Computed values

Q: What does SevenNet-l3i5 (machine-learned potential) give for ThNiSn (No. 216) (remark: without LO-TO splitting)?
A: The highest zone-center phonon is 134 cm-1.

Task: estimate the B3LYP result for ScBa2NbO6 (No. 123).
Answer: calculated band gap 2.05 eV

Task: estimate the PBE+D3(BJ) result for SnPtS2Se2 (C2/m).
Answer: lattice constant a 12.21 Å, lattice constant b 3.732 Å, lattice constant c 6.415 Å, density 7.009 g/cm³, mean distance to the nearest neighbour 2.472 Å and β of the conventional cell 119.7 °

Experimentally, unstrained SiO2 (quartz, P3121) has a band gap of 9.0 eV (approximate).
Task: estimate the HSE06@PBE result for beta-quartz silicon dioxide ([1-100] axis strained uniaxially by -0.75%).
Answer: calculated band gap 7.45 eV

Task: estimate the HSE06@PBE result for GeBiSb3Te7 (No. 156) (under biaxial strain of -1.5% in the (11-20) plane) (remark: doubtful: the step to a band edge, which was taken from another method's bands, may not hold here).
Answer: calculated band gap 0.18 eV

Task: estimate the PBE+U result for YMn4Pd3O12 (No. 204).
Answer: magnetic moment 0.65 μB/atom

Task: estimate the GGA-PBEsol result for a two-dimensional crystal of In3Al2GaSe6 (remark: doubtful).
Answer: electron affinity 4.33 eV

Q: What does r²SCAN give for lutecium (No. 194) (+3% biaxial strain parallel to (0001), zero out-of-plane strain)?
A: The mean distance to the nearest neighbour is 3.440 Å, the shortest distance from Lu to its first shell of neighbours is 3.440 Å and the longest distance from Lu to its first shell of neighbours is 3.613 Å.

Task: estimate the r²SCAN result for Ba3Sn2TiO9 (No. 123).
Answer: volume 13.7 Å³/atom

Q: What does PBEsol+D3(BJ) give for InGaAlAs3 (No. 44) ([010] axis strained uniaxially by -1.5%)?
A: The calculated smallest direct gap is 0.169 eV.

Q: What does SCAN give for ZrW3Si4 (No. 25)?
A: The density of states within about 0.2 eV of the Fermi level is 0.398 states/eV per atom.

In the lab, Si3N4 (amorphous) shows a band gap of 5.0 eV (298 K).
Task: estimate the r²SCAN result for beta-trisilicon tetranitride (No. 176).
Answer: calculated band gap 4.93 eV